Calculated properties

amorphous SiO2 with a surface concentration of 1.4 free –OH sites/nm², etch step (*O)2SiF2 + HF(g) + HF(g) → (*O)SiF3 + *OH + HF(g) (HF breaking the Si-O back bond, with a second HF as the proton's relay; once the site has reacted with 1 HF), Si center, neighbors before reaction F (1.58 Å), F (1.58 Å), O (1.59 Å) and O (1.61 Å), scission of the 1.59 Å bond, 1.45 nm² cell | rev-vdW-DF2//r²SCAN+rVV10 (remark: not checked against measurements; one patch of a glass that a learned potential made; one site of one small amorphous model; the surface is metastable, as it has a lower form) | total adsorption energy of the two co-adsorbed reactants (negative for exothermic adsorption) -0.93 eV